DFT results

| Formula | Space group | System | Theory | Remark | Result |
|---|---|---|---|---|---|
| α-cristobalite SiO<sub>2</sub>(101) with a single-silanol density of 4.9 nm⁻² | - | band of the symmetric Al-C stretch of CH3 bonded to Al (one mode per cell) at the reacting site after the step Hf-O-H* + AlMe3 → Hf-O-AlMe2* + CH4 (earlier: HfCl4 binds at O-H and loses Cl as HCl, then H2O replaces the grafted group's Cl with OH, releasing HCl (three times)), computational cell 1.6 nm² in area | rev-vdW-DF2 | such values missed their lab check in r2SCAN+rVV10; the product may have lower forms | harmonic frequency ω 549 cm⁻¹ |
| Si(100)-(2×1), with one H on each dimer atom | - | band of the rock of CH3 bonded to C (mixed with the bend of CH bonded to two C and Hf; the higher in wavenumber of 2 such; 2 modes per cell) at the reacting site after the step Si-H* + Hf(MeCp)2Me(OMe) → Si-Hf(MeCp)2(OMe)* + CH4, 1.2 nm² cell | GGA-PBEsol | the product may have lower forms | intensity-weighted mean harmonic frequency 998 cm⁻¹ |
| 4H-SiC | P63mc | As on Si's site next to interstitial C, 4H polytype, charge 0, Cs symmetry, local vibrational mode: the 2nd highest of 2, mostly of atoms other than the defect's C, in a phonon gap | RPBE at r2SCAN's lattice | its lab check passed, but had no case like this | harmonic frequency ω 711 cm⁻¹ |
| pristine Ru(0001) | - | band of the rock of CH3 bonded to N (mixed with the antisymmetric N-C stretch of CH3 bonded to N; the 3rd highest in wavenumber of 3 such; 2 modes per cell) at the reacting site after the step SiMe3* → SiMe2* + Me* (earlier: SiMe3(NMe2) dissociates at its bond to NMe2), computational cell 1.0 nm² in area | rev-vdW-DF2 | such values missed their lab check in r2SCAN+rVV10; the product may have lower forms | intensity-weighted mean harmonic frequency 1023 cm⁻¹ |
| (0001)-oriented β-Si<sub>3</sub>N<sub>4</sub> with 6.0 NH<sub>2</sub> and 6.0 NH surface species per nm² | - | band of the antisymmetric Si-N stretch of NH bonded to two Si (the higher in wavenumber of 2 such; one mode per cell) at the reacting site after the step N-H* + Si(nPr)Cl3 → N-Si(nPr)Cl2* + HCl, computational cell 1.5 nm² in area | r2SCAN+rVV10 | such values missed their lab check in r2SCAN+rVV10; the product may have lower forms | harmonic frequency ω 1024 cm⁻¹ |
| hexagonal La2O3 | P-3m1 | interstitial H next to interstitial O, charge -1, at a 6-fold site of O, C2h symmetry, local vibrational mode: the 4th highest of 5 | r2SCAN meta-GGA | its lab check passed, but had no case like this; the structure may be metastable in r2SCAN | harmonic frequency ω 777 cm⁻¹; harmonic vibrational frequency with ¹⁸O substituted for ¹⁶O at the defect O atom 755 cm⁻¹; harmonic vibrational frequency with ¹⁸O substituted for ¹⁶O at an O site 1.17 Å from the defect H atom 755 cm⁻¹ |
| (2×2)-O/Ir(111), 0.25 ML in fcc hollow sites | - | band of the antisymmetric Ir-O stretch of O bonded to two Ir and Ru (one mode per cell) at the reacting site after the step RuCp2 → Ru(C5H5)* + C5H5*, computational cell 1.0 nm² in area | GGA-PBEsol | such values missed their lab check in r2SCAN+rVV10; the product may have lower forms | harmonic frequency ω 298 cm⁻¹ |
| a-InGaZnO<sub>4</sub> (6.9 OH/nm²) | - | band of the O-H stretch of hydrogen-bonded OH bonded to two Zn (one mode per cell) at the reacting site before the step O-AlCl2* + H2O → O-AlCl(OH)* + HCl (earlier: AlCl3 monomer binds at O-H and loses Cl as HCl), computational cell 1.2 nm² in area | r2SCAN+rVV10 | such values missed their lab check in r2SCAN+rVV10; one small patch, and a learned potential made the glass | harmonic frequency ω 3651 cm⁻¹; harmonic wavenumber after deuteration (H → D) 2658 cm⁻¹ |